DFT results

Within r²SCAN, ScZr₂Ru (Imm2, no. 44) is found to have a n(Sc 3d) per atom summed over filled states of 1.9, a centre of gravity of the occupied Sc 3d states with respect to the Fermi energy of -1.64 eV, a n(Zr 4d) per atom summed over filled states of 3.0, a centre of gravity of the occupied Zr 4d states with respect to the Fermi energy of -1.88 eV, a n(Ru 4d) per atom summed over filled states of 7.4 and a centre of gravity of the occupied Ru 4d states with respect to the Fermi energy of -2.60 eV. SrPdZn₄ (Pmma, no. 51) was studied in r²SCAN, where its n(Pd 4d) per atom summed over filled states equals 9.6, its centre of gravity of the occupied Pd 4d states with respect to the Fermi energy equals -3.50 eV, its n(Zn 3d) per atom summed over filled states equals 10 and its centre of gravity of the occupied Zn 3d states with respect to the Fermi energy equals -7.42 eV. Within r²SCAN, strontium indium sulfide (Cmcm, no. 63) is found to have a n(In 5s) per atom summed over filled states of 0.9, an occupied In 5s band center relative to the valence band maximum of -5.69 eV, a n(In 5p) per atom summed over filled states of 1.5, a n(S 3p) per atom summed over filled states of 4.9 and an occupied S 3p band center relative to the valence band maximum of -1.73 eV. Within r²SCAN, Li₃Pb (Fm3̄m, no. 225) is found to have a n(Pb 6s) per atom summed over filled states of 1.7, a centre of gravity of the occupied Pb 6s states with respect to the Fermi energy of -8.43 eV, a n(Pb 6p) per atom summed over filled states of 3.9 and a centre of gravity of the occupied Pb 6p states with respect to the Fermi energy of -1.51 eV. Na₄InRh₃O₈ (R3̄m, no. 166) was studied in r²SCAN, where its n(In 5s) per atom summed over filled states equals 0.6, its occupied In 5s band center relative to the valence band maximum equals -5.63 eV, its n(In 5p) per atom summed over filled states equals 0.7, its occupied In 5p band center relative to the valence band maximum equals -5.00 eV, its n(Rh 4d) per atom summed over filled states equals 7.4 and its occupied Rh 4d band center relative to the valence band maximum equals -2.19 eV. C₂₀H₂₄F₆N₆O₂Si (P1̄, no. 2) was studied in r²SCAN+rVV10, where its n(N 2p) per atom summed over filled states equals 3.5, its occupied N 2p band center relative to the valence band maximum equals -5.47 eV, its n(H 1s) per atom summed over filled states equals 0.6, its occupied H 1s band center relative to the valence band maximum equals -6.38 eV, its n(Si 3p) per atom summed over filled states equals 0.6 and its occupied Si 3p band center relative to the valence band maximum equals -6.04 eV. Within r²SCAN, Ca₃ZnIn (Cmcm, no. 63) is found to have a n(Zn 3d) per atom summed over filled states of 10, a centre of gravity of the occupied Zn 3d states with respect to the Fermi energy of -7.14 eV, a n(In 5s) per atom summed over filled states of 1.6, a centre of gravity of the occupied In 5s states with respect to the Fermi energy of -5.26 eV, a n(In 5p) per atom summed over filled states of 3.7 and a centre of gravity of the occupied In 5p states with respect to the Fermi energy of -1.21 eV. Hf₃TaC₂As₂ (P3m1, no. 156) was studied in r²SCAN, where its n(As 4p) per atom summed over filled states equals 3.7 and its centre of gravity of the occupied As 4p states with respect to the Fermi energy equals -3.31 eV. KNa₃Al₄Ge₄O₁₆ (P2₁, no. 4) was studied in r²SCAN, where its n(K 3p) per atom summed over filled states equals 6.0, its occupied K 3p band center relative to the valence band maximum equals -11.42 eV, its n(Al 3p) per atom summed over filled states equals 0.7, its occupied Al 3p band center relative to the valence band maximum equals -2.82 eV, its n(Ge 4s) per atom summed over filled states equals 0.5 and its occupied Ge 4s band center relative to the valence band maximum equals -6.79 eV. YRhB₄ (Pbam, no. 55) was studied in r²SCAN, where its n(Y 4d) per atom summed over filled states equals 2.0, its centre of gravity of the occupied Y 4d states with respect to the Fermi energy equals -4.41 eV, its n(Rh 4d) per atom summed over filled states equals 8.0, its centre of gravity of the occupied Rh 4d states with respect to the Fermi energy equals -3.89 eV, its n(B 2p) per atom summed over filled states equals 2.5 and its centre of gravity of the occupied B 2p states with respect to the Fermi energy equals -4.81 eV. Within r²SCAN, BaNiRhAs₂ (I4̄m2, no. 119) is found to have a n(Ba 5p) per atom summed over filled states of 6.0, a centre of gravity of the occupied Ba 5p states with respect to the Fermi energy of -14.05 eV, a n(Ni 3d) per atom summed over filled states of 8.9, a centre of gravity of the occupied Ni 3d states with respect to the Fermi energy of -2.06 eV, a n(Rh 4d) per atom summed over filled states of 8.4 and a centre of gravity of the occupied Rh 4d states with respect to the Fermi energy of -3.16 eV. Ta₄VMo (P4/mmm, no. 123) was studied in r²SCAN, where its n(Ta 5d) per atom summed over filled states equals 4.0, its centre of gravity of the occupied Ta 5d states with respect to the Fermi energy equals -1.94 eV, its n(V 3d) per atom summed over filled states equals 3.9, its centre of gravity of the occupied V 3d states with respect to the Fermi energy equals -1.54 eV, its n(Mo 4d) per atom summed over filled states equals 5.4 and its centre of gravity of the occupied Mo 4d states with respect to the Fermi energy equals -1.95 eV. Within r²SCAN, ordered Ta₀.₅Nb₀.₅Co₂ (F4̄3m, no. 216) is found to have a n(Ta 5d) per atom summed over filled states of 4.1, a centre of gravity of the occupied Ta 5d states with respect to the Fermi energy of -2.45 eV, a n(Nb 4d) per atom summed over filled states of 4.4, a centre of gravity of the occupied Nb 4d states with respect to the Fermi energy of -2.38 eV, a n(Co 3d) per atom summed over filled states of 7.7 and a centre of gravity of the occupied Co 3d states with respect to the Fermi energy of -2.68 eV. NiPd₃Sn₂ (Ibam, no. 72) was studied in r²SCAN, where its n(Ni 3d) per atom summed over filled states equals 9.0, its centre of gravity of the occupied Ni 3d states with respect to the Fermi energy equals -1.87 eV, its n(Pd 4d) per atom summed over filled states equals 9.4, its centre of gravity of the occupied Pd 4d states with respect to the Fermi energy equals -3.43 eV, its n(Sn 5s) per atom summed over filled states equals 1.4 and its centre of gravity of the occupied Sn 5s states with respect to the Fermi energy equals -8.23 eV. V₁₃Al₃ (Amm2, no. 38) was studied in r²SCAN, where its n(V 3d) per atom summed over filled states equals 4.0, its centre of gravity of the occupied V 3d states with respect to the Fermi energy equals -1.56 eV, its n(Al 3p) per atom summed over filled states equals 2.6 and its centre of gravity of the occupied Al 3p states with respect to the Fermi energy equals -3.04 eV. La2PtCuSi4 (Amm2) was studied in r²SCAN, where its n(Cu 3d) per atom summed over filled states equals 9.6, its centre of gravity of the occupied Cu 3d states with respect to the Fermi energy equals -3.90 eV, its n(Si 3p) per atom summed over filled states equals 2.8 and its centre of gravity of the occupied Si 3p states with respect to the Fermi energy equals -3.46 eV.